Relaxed structures from a DFT study of these cases:
- bis(cyclopentadienyl)ruthenium adsorbed on amorphous Al2O3 with 7.2 F per nm²
- the reaction RuCp2 → Ru(C5H5)* + C5H5* (RuCp2 = bis(cyclopentadienyl)ruthenium) on amorphous Al2O3 with 7.2 F per nm²

They can include metastable forms and reference structures, such as a clean host or a free molecule. Learned potentials proposed many of the starting structures, and made any amorphous part.

A slab (Al36C10F8H16O53Ru), relaxed in r2SCAN+rVV10 with the first 52 atoms held:
124
Lattice="10.3634 0 0 -0.0736 10.699 0 0 0 32.5" pbc="T T F"
H 0.559 4.656 6
H 9.607 0.713 6.198
H 5.632 10.403 6.731
O 0.467 5.129 6.828
O 9.748 10.666 6.761
H 9.216 6.821 7.071
O 5.081 10.394 7.52
H 5.85 3.325 7.611
H 1.074 0.032 7.696
O 8.667 6.339 7.703
O 9.895 2.857 7.856
O 7.309 9.059 7.923
O 7.394 1.112 8.008
O 5.21 2.731 8.013
O 2.407 3.369 8.13
Al 9.449 4.684 8.081
Al 1.776 5.05 8.104
O 2.843 6.349 8.106
Al 8.641 10.293 8.097
O 1.708 0.529 8.281
Al 1.059 2.227 8.485
Al 5.694 1.061 8.626
O 7.882 4.029 8.639
O 9.609 8.793 8.656
Al 8.473 2.212 8.85
Al 5.698 9.097 8.78
Al 8.071 7.672 8.858
O 3.776 9.044 9.201
Al 3.864 3.176 9.336
O 0.419 4.942 9.326
O 9.387 0.712 9.424
Al 3.141 7.388 9.432
O 4.031 1.361 9.509
O 6.329 7.542 9.528
Al 2.936 10.63 9.5
O 5.972 10.427 9.972
Al 6.879 4.149 10.114
O 0.801 2.328 10.245
O 5.134 4.168 10.174
Al 10.305 8.272 10.16
O 1.593 7.613 10.329
O 9.011 7.104 10.36
O 7.605 2.534 10.503
O 2.728 4.054 10.619
Al 0.226 0.58 10.739
O 4.096 6.629 10.674
Al 0.954 4.024 10.782
O 1.936 10.629 10.955
O 7.274 5.504 11.122
Al 5.875 6.843 11.183
O 9.971 9.604 11.252
Al 4.009 4.947 11.604
Al 8.878 5.942 11.708
Al 5.891 10.095 11.681
O 10.068 4.603 11.889
Al 8.132 1.842 12.043
Al 1.992 7.235 12.042
O 9.81 1.266 12.229
O 6.344 8.383 12.203
O 7.01 0.567 12.469
O 2.482 5.621 12.53
O 5.211 5.717 12.643
O 0.31 7.432 12.654
Al 2.601 10.43 12.685
O 4.458 10.551 12.66
Al 10.081 9.136 12.902
O 2.77 8.528 12.982
O 8.051 3.238 13.111
O 2.297 1.428 13.33
O 5.215 2.494 13.312
O 8.617 5.903 13.529
O 0.903 10.179 13.591
Al 9.55 4.279 13.714
Al 0.447 1.197 13.753
Al 5.745 0.695 13.937
F 0.417 2.999 13.941
Al 7.06 8.489 13.944
O 8.845 8.516 13.945
Al 3.612 2.326 14.061
Al 6.639 3.167 14.198
Al 2.263 5.217 14.27
Al 9.966 6.955 14.348
Al 5.142 5.959 14.381
O 0.554 5.43 14.477
O 3.202 3.864 14.616
Al 2.759 8.133 14.721
O 6.602 9.996 14.675
O 3.467 6.517 14.848
O 6.496 7.058 14.782
O 6.18 4.652 14.985
F 4.266 1.02 15.061
O 9.517 1.16 15.054
O 6.818 1.682 15.086
F 1.058 7.874 15.155
Al 7.661 5.644 15.333
O 8.721 4.087 15.395
Al 7.911 0.391 15.66
F 3.425 9.271 15.691
F 9.008 6.734 15.861
Al 9.412 2.626 16.141
F 8.202 9.9 16.775
F 0.497 2.964 16.869
F 8.292 1.811 17.152
H 7.165 7.769 17.534
C 5.268 6.579 17.723
C 6.676 6.814 17.671
H 4.509 7.343 17.654
C 7.332 5.517 17.751
C 6.306 4.514 17.929
H 4.081 4.689 17.939
C 5.044 5.173 17.879
H 8.396 5.358 17.863
H 6.476 3.451 18.002
Ru 6.204 5.915 19.572
H 7.26 8.18 21.079
C 6.795 7.217 21.218
H 4.61 7.705 21.224
H 8.541 5.821 21.32
C 7.472 5.966 21.343
C 5.392 6.965 21.291
C 6.491 4.941 21.5
C 5.203 5.558 21.465
H 6.688 3.887 21.619
H 4.255 5.052 21.554

A slab (Al36C10F8H16O53Ru), relaxed in r2SCAN+rVV10 with the first 52 atoms held:
124
Lattice="10.3634 0 0 -0.0736 10.699 0 0 0 32.5" pbc="T T F"
H 0.559 4.656 6
H 9.607 0.713 6.198
H 5.632 10.403 6.731
O 0.467 5.129 6.828
O 9.748 10.666 6.761
H 9.216 6.821 7.071
O 5.081 10.394 7.52
H 5.85 3.325 7.611
H 1.074 0.032 7.696
O 8.667 6.339 7.703
O 9.895 2.857 7.856
O 7.309 9.059 7.923
O 7.394 1.112 8.008
O 5.21 2.731 8.013
O 2.407 3.369 8.13
Al 9.449 4.684 8.081
Al 1.776 5.05 8.104
O 2.843 6.349 8.106
Al 8.641 10.293 8.097
O 1.708 0.529 8.281
Al 1.059 2.227 8.485
Al 5.694 1.061 8.626
O 7.882 4.029 8.639
O 9.609 8.793 8.656
Al 8.473 2.212 8.85
Al 5.698 9.097 8.78
Al 8.071 7.672 8.858
O 3.776 9.044 9.201
Al 3.864 3.176 9.336
O 0.419 4.942 9.326
O 9.387 0.712 9.424
Al 3.141 7.388 9.432
O 4.031 1.361 9.509
O 6.329 7.542 9.528
Al 2.936 10.63 9.5
O 5.972 10.427 9.972
Al 6.879 4.149 10.114
O 0.801 2.328 10.245
O 5.134 4.168 10.174
Al 10.305 8.272 10.16
O 1.593 7.613 10.329
O 9.011 7.104 10.36
O 7.605 2.534 10.503
O 2.728 4.054 10.619
Al 0.226 0.58 10.739
O 4.096 6.629 10.674
Al 0.954 4.024 10.782
O 1.936 10.629 10.955
O 7.274 5.504 11.122
Al 5.875 6.843 11.183
O 9.971 9.604 11.252
Al 4.009 4.947 11.604
Al 8.883 5.944 11.692
Al 5.891 10.091 11.683
O 10.07 4.61 11.884
Al 8.132 1.836 12.042
Al 1.976 7.236 12.042
O 9.813 1.269 12.226
O 6.343 8.377 12.211
O 7.019 0.552 12.471
O 2.472 5.627 12.528
O 5.21 5.708 12.652
O 0.293 7.428 12.659
Al 2.602 10.423 12.691
O 4.46 10.548 12.661
Al 10.065 9.136 12.905
O 2.757 8.523 12.973
O 8.054 3.249 13.093
O 2.308 1.422 13.339
O 5.23 2.494 13.296
O 8.613 5.898 13.509
O 0.894 10.177 13.586
Al 9.573 4.263 13.693
Al 0.456 1.199 13.751
Al 5.75 0.69 13.943
F 0.454 3.011 13.899
Al 3.627 2.333 14.05
Al 7.042 8.495 13.968
O 8.831 8.498 13.95
Al 6.646 3.162 14.188
Al 2.255 5.227 14.27
Al 5.104 5.933 14.393
Al 9.964 6.968 14.375
O 0.542 5.435 14.477
O 3.252 3.9 14.558
Al 2.739 8.145 14.717
O 6.588 9.997 14.698
O 6.472 7.042 14.787
O 3.449 6.532 14.86
O 9.527 1.192 15.033
O 6.185 4.646 15.009
F 4.286 1.05 15.063
O 6.841 1.681 15.062
Al 7.681 5.642 15.126
F 1.038 7.878 15.167
O 8.71 4.088 15.367
F 3.38 9.367 15.588
Al 7.929 0.408 15.684
F 8.928 6.685 15.864
Al 9.413 2.639 16.135
F 8.318 9.867 16.694
H 5.561 2.718 16.837
F 0.52 2.984 16.806
F 8.303 1.777 17.123
H 5.416 9.769 17.07
H 2.923 2.623 17.479
C 5.139 2.808 17.824
H 2.933 9.732 18.098
C 5.166 9.881 18.114
C 3.752 2.739 18.162
C 3.846 9.848 18.66
C 5.885 2.975 19.032
Ru 4.816 1.084 19.105
H 6.959 3.048 19.111
H 7.16 10.124 19.094
C 6.087 10.062 19.191
C 3.642 2.86 19.581
H 2.723 2.845 20.146
C 4.958 3.007 20.119
C 3.95 10.005 20.076
C 5.335 10.139 20.404
H 3.128 10.018 20.775
H 5.207 3.125 21.162
H 5.741 10.272 21.394

A slab (Al36C10F8H16O53Ru), relaxed in r2SCAN+rVV10 with the first 52 atoms held:
124
Lattice="10.3634 0 0 -0.0736 10.699 0 0 0 32.5" pbc="T T F"
H 0.559 4.656 6
H 9.607 0.713 6.198
H 5.632 10.403 6.731
O 0.467 5.129 6.828
O 9.748 10.666 6.761
H 9.216 6.821 7.071
O 5.081 10.394 7.52
H 5.85 3.325 7.611
H 1.074 0.032 7.696
O 8.667 6.339 7.703
O 9.895 2.857 7.856
O 7.309 9.059 7.923
O 7.394 1.112 8.008
O 5.21 2.731 8.013
O 2.407 3.369 8.13
Al 9.449 4.684 8.081
Al 1.776 5.05 8.104
O 2.843 6.349 8.106
Al 8.641 10.293 8.097
O 1.708 0.529 8.281
Al 1.059 2.227 8.485
Al 5.694 1.061 8.626
O 7.882 4.029 8.639
O 9.609 8.793 8.656
Al 8.473 2.212 8.85
Al 5.698 9.097 8.78
Al 8.071 7.672 8.858
O 3.776 9.044 9.201
Al 3.864 3.176 9.336
O 0.419 4.942 9.326
O 9.387 0.712 9.424
Al 3.141 7.388 9.432
O 4.031 1.361 9.509
O 6.329 7.542 9.528
Al 2.936 10.63 9.5
O 5.972 10.427 9.972
Al 6.879 4.149 10.114
O 0.801 2.328 10.245
O 5.134 4.168 10.174
Al 10.305 8.272 10.16
O 1.593 7.613 10.329
O 9.011 7.104 10.36
O 7.605 2.534 10.503
O 2.728 4.054 10.619
Al 0.226 0.58 10.739
O 4.096 6.629 10.674
Al 0.954 4.024 10.782
O 1.936 10.629 10.955
O 7.274 5.504 11.122
Al 5.875 6.843 11.183
O 9.971 9.604 11.252
Al 4.009 4.947 11.604
Al 8.877 5.944 11.707
Al 5.891 10.095 11.683
O 10.068 4.606 11.887
Al 8.131 1.842 12.043
Al 1.989 7.237 12.042
O 9.81 1.267 12.229
O 6.343 8.38 12.211
O 7.012 0.565 12.471
O 2.487 5.626 12.533
O 5.218 5.712 12.639
O 0.308 7.433 12.654
Al 2.601 10.429 12.687
O 4.46 10.552 12.662
Al 10.078 9.137 12.904
O 2.77 8.526 12.982
O 8.048 3.241 13.107
O 2.3 1.428 13.33
O 5.222 2.496 13.312
O 8.612 5.904 13.526
O 0.901 10.181 13.59
Al 9.548 4.28 13.709
Al 0.449 1.201 13.753
Al 5.75 0.697 13.941
F 0.421 3.003 13.931
O 8.844 8.512 13.948
Al 7.059 8.489 13.956
Al 3.617 2.327 14.057
Al 6.643 3.171 14.202
Al 2.264 5.219 14.272
Al 9.964 6.953 14.347
Al 5.142 5.954 14.37
O 0.553 5.428 14.473
O 3.212 3.87 14.602
Al 2.761 8.134 14.723
O 6.607 10 14.682
O 6.487 7.058 14.802
O 3.476 6.517 14.858
O 6.168 4.648 15.009
F 4.273 1.028 15.063
O 9.521 1.173 15.052
O 6.823 1.686 15.089
F 1.061 7.869 15.154
Al 7.66 5.644 15.341
O 8.712 4.086 15.386
Al 7.921 0.396 15.664
F 3.422 9.294 15.667
F 9.009 6.715 15.856
Al 9.41 2.636 16.147
F 8.233 9.897 16.764
F 0.496 2.964 16.875
F 8.299 1.792 17.15
H 5.79 6.258 17.236
C 6.757 6.002 17.646
H 6.75 3.738 17.655
C 7.225 4.66 17.951
C 7.676 6.94 18.244
H 7.625 8.015 18.156
C 8.456 4.793 18.667
C 8.726 6.186 18.84
H 9.076 3.979 19.009
H 9.591 6.601 19.333
Ru 6.828 5.692 19.799
H 3.978 6.208 20.192
H 4.87 3.715 20.694
C 4.876 5.954 20.734
C 5.348 4.632 21
C 5.799 6.88 21.307
H 5.721 7.955 21.275
C 6.567 4.741 21.735
C 6.847 6.13 21.924
H 7.172 3.919 22.085
H 7.697 6.54 22.446

A slab (Al36C10F8H16O53Ru), relaxed in r2SCAN+rVV10 with the first 52 atoms held:
124
Lattice="10.3634 0 0 -0.0736 10.699 0 0 0 32.5" pbc="T T F"
H 0.559 4.656 6
H 9.607 0.713 6.198
H 5.632 10.403 6.731
O 0.467 5.129 6.828
O 9.748 10.666 6.761
H 9.216 6.821 7.071
O 5.081 10.394 7.52
H 5.85 3.325 7.611
H 1.074 0.032 7.696
O 8.667 6.339 7.703
O 9.895 2.857 7.856
O 7.309 9.059 7.923
O 7.394 1.112 8.008
O 5.21 2.731 8.013
O 2.407 3.369 8.13
Al 9.449 4.684 8.081
Al 1.776 5.05 8.104
O 2.843 6.349 8.106
Al 8.641 10.293 8.097
O 1.708 0.529 8.281
Al 1.059 2.227 8.485
Al 5.694 1.061 8.626
O 7.882 4.029 8.639
O 9.609 8.793 8.656
Al 8.473 2.212 8.85
Al 5.698 9.097 8.78
Al 8.071 7.672 8.858
O 3.776 9.044 9.201
Al 3.864 3.176 9.336
O 0.419 4.942 9.326
O 9.387 0.712 9.424
Al 3.141 7.388 9.432
O 4.031 1.361 9.509
O 6.329 7.542 9.528
Al 2.936 10.63 9.5
O 5.972 10.427 9.972
Al 6.879 4.149 10.114
O 0.801 2.328 10.245
O 5.134 4.168 10.174
Al 10.305 8.272 10.16
O 1.593 7.613 10.329
O 9.011 7.104 10.36
O 7.605 2.534 10.503
O 2.728 4.054 10.619
Al 0.226 0.58 10.739
O 4.096 6.629 10.674
Al 0.954 4.024 10.782
O 1.936 10.629 10.955
O 7.274 5.504 11.122
Al 5.875 6.843 11.183
O 9.971 9.604 11.252
Al 4.009 4.947 11.604
Al 8.877 5.944 11.707
Al 5.891 10.094 11.683
O 10.068 4.607 11.887
Al 8.131 1.842 12.043
Al 1.988 7.236 12.042
O 9.81 1.267 12.229
O 6.343 8.38 12.21
O 7.012 0.564 12.471
O 2.486 5.626 12.533
O 5.217 5.711 12.64
O 0.307 7.433 12.654
Al 2.601 10.428 12.687
O 4.46 10.552 12.663
Al 10.078 9.136 12.904
O 2.769 8.526 12.983
O 8.048 3.242 13.105
O 2.3 1.428 13.331
O 5.221 2.496 13.311
O 8.612 5.905 13.526
O 0.901 10.181 13.59
Al 9.549 4.281 13.707
Al 0.45 1.202 13.752
Al 5.751 0.697 13.94
F 0.421 3.005 13.931
O 8.844 8.513 13.95
Al 7.06 8.489 13.956
Al 3.617 2.327 14.057
Al 6.643 3.172 14.2
Al 2.263 5.219 14.272
Al 9.963 6.953 14.349
Al 5.142 5.955 14.37
O 0.553 5.429 14.474
O 3.211 3.869 14.603
Al 2.761 8.134 14.724
O 6.61 10.001 14.683
O 6.487 7.058 14.799
O 3.475 6.517 14.858
O 6.168 4.648 15.01
F 4.273 1.028 15.062
O 9.525 1.175 15.055
O 6.824 1.687 15.087
F 1.06 7.87 15.156
Al 7.659 5.645 15.338
O 8.713 4.087 15.383
Al 7.922 0.401 15.662
F 3.423 9.293 15.667
F 9.004 6.714 15.857
Al 9.415 2.641 16.146
F 8.233 9.913 16.772
F 0.495 2.981 16.88
F 8.299 1.808 17.15
H 5.69 6.155 17.241
C 6.686 6.035 17.642
H 6.952 3.788 17.708
C 7.326 4.769 17.957
H 7.322 8.15 18.077
C 7.5 7.092 18.185
C 8.549 5.07 18.637
C 8.649 6.489 18.771
H 9.275 4.346 18.974
H 9.467 7.024 19.227
Ru 6.855 5.793 19.797
H 3.974 5.811 20.24
C 4.909 5.759 20.775
H 5.308 3.558 20.87
C 5.617 4.565 21.106
H 5.389 7.911 21.165
C 5.66 6.872 21.262
C 6.81 4.938 21.795
C 6.837 6.364 21.891
H 7.561 4.263 22.175
H 7.611 6.953 22.358

A slab (Al36C10F8H16O53Ru), relaxed in r2SCAN+rVV10 with the first 52 atoms held:
124
Lattice="10.3634 0 0 -0.0736 10.699 0 0 0 32.5" pbc="T T F"
H 0.559 4.656 6
H 9.607 0.713 6.198
H 5.632 10.403 6.731
O 0.467 5.129 6.828
O 9.748 10.666 6.761
H 9.216 6.821 7.071
O 5.081 10.394 7.52
H 5.85 3.325 7.611
H 1.074 0.032 7.696
O 8.667 6.339 7.703
O 9.895 2.857 7.856
O 7.309 9.059 7.923
O 7.394 1.112 8.008
O 5.21 2.731 8.013
O 2.407 3.369 8.13
Al 9.449 4.684 8.081
Al 1.776 5.05 8.104
O 2.843 6.349 8.106
Al 8.641 10.293 8.097
O 1.708 0.529 8.281
Al 1.059 2.227 8.485
Al 5.694 1.061 8.626
O 7.882 4.029 8.639
O 9.609 8.793 8.656
Al 8.473 2.212 8.85
Al 5.698 9.097 8.78
Al 8.071 7.672 8.858
O 3.776 9.044 9.201
Al 3.864 3.176 9.336
O 0.419 4.942 9.326
O 9.387 0.712 9.424
Al 3.141 7.388 9.432
O 4.031 1.361 9.509
O 6.329 7.542 9.528
Al 2.936 10.63 9.5
O 5.972 10.427 9.972
Al 6.879 4.149 10.114
O 0.801 2.328 10.245
O 5.134 4.168 10.174
Al 10.305 8.272 10.16
O 1.593 7.613 10.329
O 9.011 7.104 10.36
O 7.605 2.534 10.503
O 2.728 4.054 10.619
Al 0.226 0.58 10.739
O 4.096 6.629 10.674
Al 0.954 4.024 10.782
O 1.936 10.629 10.955
O 7.274 5.504 11.122
Al 5.875 6.843 11.183
O 9.971 9.604 11.252
Al 4.009 4.947 11.604
Al 8.885 5.944 11.69
Al 5.889 10.096 11.683
O 10.065 4.604 11.883
Al 8.128 1.839 12.044
Al 1.974 7.23 12.042
O 9.809 1.268 12.229
O 6.345 8.38 12.211
O 7.011 0.563 12.471
O 2.472 5.62 12.53
O 0.285 7.419 12.647
O 5.211 5.708 12.652
Al 2.603 10.417 12.69
O 4.459 10.552 12.66
Al 10.07 9.131 12.903
O 2.749 8.519 12.969
O 8.043 3.246 13.102
O 2.303 1.416 13.335
O 5.222 2.502 13.306
O 8.611 5.898 13.507
O 0.892 10.174 13.591
Al 9.566 4.259 13.692
Al 0.455 1.197 13.754
Al 5.744 0.69 13.949
F 0.444 3.006 13.905
Al 7.048 8.498 13.963
O 8.841 8.497 13.958
Al 3.617 2.327 14.052
Al 6.637 3.164 14.207
Al 2.25 5.218 14.273
Al 5.109 5.946 14.39
Al 9.97 6.964 14.367
O 0.535 5.428 14.475
O 3.213 3.874 14.59
Al 2.781 8.143 14.722
O 6.617 10.008 14.686
O 6.48 7.047 14.784
O 3.451 6.509 14.859
O 9.526 1.196 15.048
O 6.174 4.655 15.023
F 4.282 1.05 15.067
O 6.824 1.685 15.084
Al 7.681 5.647 15.119
F 1.07 7.866 15.134
O 8.693 4.091 15.364
F 3.684 9.283 15.462
Al 7.922 0.408 15.671
F 8.935 6.685 15.862
Al 9.398 2.651 16.147
H 0.274 10.092 16.627
F 8.287 9.896 16.727
F 0.483 3.065 16.826
H 2.142 1.395 17.002
F 8.294 1.799 17.143
C 1.181 10.043 17.21
C 2.203 0.397 17.411
H 1.1 7.963 18.046
C 1.615 8.91 17.975
C 3.143 10.616 18.295
H 4.077 0.473 18.633
C 2.826 9.269 18.647
H 8.771 0.278 19.342
H 3.401 8.633 19.301
Ru 1.207 10.582 19.303
H 10.34 2.468 19.527
C 9.639 0.386 19.974
C 0.11 1.543 20.067
C 10.108 10.083 20.836
C 1.165 1.257 20.988
H 9.708 9.093 20.986
H 1.955 1.931 21.277
C 0.911 10.62 21.462
H 1.541 10.111 22.176

A slab (Al36C10F8H16O53Ru), relaxed in r2SCAN+rVV10 with the first 52 atoms held:
124
Lattice="10.3634 0 0 -0.0736 10.699 0 0 0 32.5" pbc="T T F"
H 0.559 4.656 6
H 9.607 0.713 6.198
H 5.632 10.403 6.731
O 0.467 5.129 6.828
O 9.748 10.666 6.761
H 9.216 6.821 7.071
O 5.081 10.394 7.52
H 5.85 3.325 7.611
H 1.074 0.032 7.696
O 8.667 6.339 7.703
O 9.895 2.857 7.856
O 7.309 9.059 7.923
O 7.394 1.112 8.008
O 5.21 2.731 8.013
O 2.407 3.369 8.13
Al 9.449 4.684 8.081
Al 1.776 5.05 8.104
O 2.843 6.349 8.106
Al 8.641 10.293 8.097
O 1.708 0.529 8.281
Al 1.059 2.227 8.485
Al 5.694 1.061 8.626
O 7.882 4.029 8.639
O 9.609 8.793 8.656
Al 8.473 2.212 8.85
Al 5.698 9.097 8.78
Al 8.071 7.672 8.858
O 3.776 9.044 9.201
Al 3.864 3.176 9.336
O 0.419 4.942 9.326
O 9.387 0.712 9.424
Al 3.141 7.388 9.432
O 4.031 1.361 9.509
O 6.329 7.542 9.528
Al 2.936 10.63 9.5
O 5.972 10.427 9.972
Al 6.879 4.149 10.114
O 0.801 2.328 10.245
O 5.134 4.168 10.174
Al 10.305 8.272 10.16
O 1.593 7.613 10.329
O 9.011 7.104 10.36
O 7.605 2.534 10.503
O 2.728 4.054 10.619
Al 0.226 0.58 10.739
O 4.096 6.629 10.674
Al 0.954 4.024 10.782
O 1.936 10.629 10.955
O 7.274 5.504 11.122
Al 5.875 6.843 11.183
O 9.971 9.604 11.252
Al 4.009 4.947 11.604
Al 8.883 5.944 11.693
Al 5.893 10.09 11.684
O 10.067 4.608 11.884
Al 8.133 1.834 12.041
Al 1.975 7.24 12.042
O 9.814 1.269 12.225
O 6.343 8.376 12.212
O 7.023 0.55 12.473
O 2.467 5.63 12.519
O 5.208 5.709 12.65
O 0.293 7.427 12.659
Al 2.604 10.42 12.69
O 4.463 10.546 12.662
Al 10.065 9.134 12.905
O 2.758 8.523 12.98
O 8.055 3.24 13.099
O 2.312 1.416 13.343
O 5.241 2.481 13.307
O 8.612 5.895 13.511
O 0.894 10.175 13.585
Al 0.459 1.199 13.748
Al 9.57 4.259 13.693
Al 5.758 0.685 13.95
F 0.457 3.011 13.895
Al 7.043 8.489 13.968
O 8.832 8.494 13.951
Al 3.634 2.324 14.05
Al 6.654 3.151 14.205
Al 2.249 5.226 14.255
Al 5.104 5.93 14.391
Al 9.962 6.966 14.377
O 3.251 3.9 14.526
O 0.539 5.432 14.477
Al 2.743 8.141 14.726
O 6.597 9.993 14.697
O 6.471 7.038 14.788
O 3.445 6.522 14.856
O 9.536 1.192 15.033
O 6.183 4.642 15.001
F 4.289 1.037 15.065
O 6.843 1.672 15.086
Al 7.677 5.638 15.13
F 1.04 7.876 15.167
O 8.704 4.081 15.369
F 3.417 9.338 15.607
Al 7.945 0.393 15.675
F 8.927 6.68 15.865
Al 9.417 2.637 16.14
F 8.334 9.854 16.684
F 0.52 2.997 16.81
H 3.891 4.227 16.785
H 2.396 0.961 16.956
F 8.324 1.762 17.136
H 6.298 3.114 17.323
H 4.694 10.541 17.569
C 4.335 4.114 17.762
C 2.804 0.842 17.947
C 5.609 3.523 18.044
C 4.062 0.252 18.274
Ru 4.041 2.323 18.958
C 3.732 4.477 19.006
H 2.765 4.941 19.129
C 2.167 1.238 19.162
H 1.204 1.718 19.24
C 5.79 3.523 19.462
C 4.204 0.28 19.695
H 6.651 3.143 19.99
C 4.632 4.114 20.054
C 3.032 0.887 20.244
H 4.973 10.605 20.256
H 4.466 4.263 21.11
H 2.836 1.053 21.292
